DFT results

[DFT-r2SCAN] As3N5 (Imm2), +1.2% equibiaxial strain in (100): longest center-to-vertex distance in the As coordination polyhedron = 1.886 angstrom, out-of-plane strain ε_⊥ for the (100) orientation = -0.083 %
[DFT-PBE] TaNbAsP (Imm2), -2% equibiaxial strain in (001): longest center-to-vertex distance in the As coordination polyhedron = 2.615 angstrom, out-of-plane strain ε_⊥ for the (001) orientation = 2.091 %
[DFT-PBEsol] Ga2AlPAs2 (C2), +0.75% biaxial strain in the (001) plane: longest center-to-vertex distance in the As coordination polyhedron = 2.460 angstrom, out-of-plane strain ε_⊥ for the (001) orientation = -0.711 %
[DFT-PBEsol] Al4PAs2Sb (Pm), +0.8% axial strain in the [001] direction: longest center-to-vertex distance in the As coordination polyhedron = 2.499 angstrom, average lateral strain = -0.217 %
[DFT (LDA)] BaZn2As2 (Pnma), -3% axial strain in the [100] direction: longest center-to-vertex distance in the As coordination polyhedron = 2.562 angstrom, average lateral strain = 0.792 %
[DFT-PBE] In2Ga4PAs5 (Pm), +2.4% equibiaxial strain in (001): longest center-to-vertex distance in the As coordination polyhedron = 2.714 angstrom, out-of-plane strain ε_⊥ for the (001) orientation = -1.167 %
[DFT-PBEsol] In4GaP4As (Cm), -1% equibiaxial strain in (001): longest center-to-vertex distance in the As coordination polyhedron = 2.609 angstrom, out-of-plane strain ε_⊥ for the (001) orientation = 0.999 %
[DFT-r2SCAN] In3P2As (Pmm2), +1% equibiaxial strain in (001): longest center-to-vertex distance in the As coordination polyhedron = 2.640 angstrom, out-of-plane strain ε_⊥ for the (001) orientation = -1.112 %
[DFT-PBE] ordered GaAs0.5Sb0.5 (Pmm2), +2.4% equibiaxial strain in (100): longest center-to-vertex distance in the As coordination polyhedron = 2.573 angstrom, out-of-plane strain ε_⊥ for the (100) orientation = -1.153 %
[PBE+D3(BJ)] VAsCl (Amm2): longest center-to-vertex distance in the As coordination polyhedron = 2.593 angstrom
[DFT-PBEsol] GaAl2As3 (Imm2), +3% equibiaxial strain in (001): longest center-to-vertex distance in the As coordination polyhedron = 2.493 angstrom, out-of-plane strain ε_⊥ for the (001) orientation = -3.073 %
[DFT-PBEsol] Al5P4As (Imm2), -2% uniaxial strain along [100]: longest center-to-vertex distance in the As coordination polyhedron = 2.447 angstrom, average lateral strain = 0.520 %
[DFT-PBE] Mg3PAs (Cmme), -2% equibiaxial strain in (100): longest center-to-vertex distance in the As coordination polyhedron = 2.676 angstrom, out-of-plane strain ε_⊥ for the (100) orientation = 1.177 %
[DFT-PBE] In3GaP2As2 (Cm), -1.6% equibiaxial strain in (010): longest center-to-vertex distance in the As coordination polyhedron = 2.653 angstrom, out-of-plane strain ε_⊥ for the (010) orientation = 1.100 %
[DFT-PBEsol] Y4BiAsO4 (C2/m), -1.5% axial strain in the [010] direction: longest center-to-vertex distance in the As coordination polyhedron = 3.817 angstrom, average lateral strain = 0.521 %
[DFT-r2SCAN] ordered In0.25Al0.75As (P2/m), pressure: 5 GPa: longest center-to-vertex distance in the As coordination polyhedron = 2.769 angstrom, relative volume change = -5.127 %
[DFT-PBEsol] Ga3AsSb2 (Imm2), +2.4% biaxial strain in the (001) plane: longest center-to-vertex distance in the As coordination polyhedron = 2.540 angstrom, out-of-plane strain ε_⊥ for the (001) orientation = -2.351 %
[DFT-PBEsol] BaGa2As2 (P21/c), pressure: 3 GPa: longest center-to-vertex distance in the As coordination polyhedron = 2.554 angstrom, relative volume change = -6.408 %
[DFT-PBEsol] InGaAlAs3 (Cm), -0.5% uniaxial strain along [001]: longest center-to-vertex distance in the As coordination polyhedron = 2.635 angstrom, average lateral strain = 0.169 %
[DFT-PBEsol] InGa5As6 (Pmm2): longest center-to-vertex distance in the As coordination polyhedron = 2.615 angstrom
[DFT-r2SCAN] PtCuAsS2 (Cmc21), -1.2% axial strain in the [010] direction: longest center-to-vertex distance in the As coordination polyhedron = 2.460 angstrom, average lateral strain = 0.362 %
[DFT-PBEsol] ordered GaP0.5As0.5 (Pmn21), +1% equibiaxial strain in (001): longest center-to-vertex distance in the As coordination polyhedron = 2.458 angstrom, out-of-plane strain ε_⊥ for the (001) orientation = -0.926 %
[DFT-PBE] RuAs4 (P21/c), -2% equibiaxial strain in (100): longest center-to-vertex distance in the As coordination polyhedron = 2.595 angstrom, out-of-plane strain ε_⊥ for the (100) orientation = 1.770 %
[DFT-r2SCAN] Li2AsPS6 (Cm), +1% equibiaxial strain in (100): longest center-to-vertex distance in the As coordination polyhedron = 2.265 angstrom, out-of-plane strain ε_⊥ for the (100) orientation = -0.365 %
[DFT-PBEsol] TlInAsBr (Fmmm), -2% biaxial strain in the (100) plane: longest center-to-vertex distance in the As coordination polyhedron = 2.653 angstrom, out-of-plane strain ε_⊥ for the (100) orientation = 1.339 %
[DFT-PBE] InGa7P5As3 (Cm), -1% axial strain in the [010] direction: longest center-to-vertex distance in the As coordination polyhedron = 2.506 angstrom, average lateral strain = 0.218 %
[DFT-PBE] ordered NbAs0.125P0.875 (C2), +1.5% axial strain in the [100] direction: longest center-to-vertex distance in the As coordination polyhedron = 2.601 angstrom, average lateral strain = -0.324 %
[DFT-PBE] In2GaPAs2 (Imm2): longest center-to-vertex distance in the As coordination polyhedron = 2.651 angstrom
[DFT-PBE] In3Al2As2Sb3 (Imm2): longest center-to-vertex distance in the As coordination polyhedron = 2.709 angstrom
[DFT-PBEsol] Ba3B2As4 (P212121): longest center-to-vertex distance in the As coordination polyhedron = 1.874 angstrom
[DFT-PBE] Fe3Rh3AsP2 (Pm), +0.75% axial strain in the [010] direction: longest center-to-vertex distance in the As coordination polyhedron = 2.573 angstrom, average lateral strain = -0.330 %
[DFT-PBEsol] ordered NbAs0.5P0.5 (Cm), -1% axial strain in the [001] direction: longest center-to-vertex distance in the As coordination polyhedron = 2.608 angstrom, average lateral strain = 0.345 %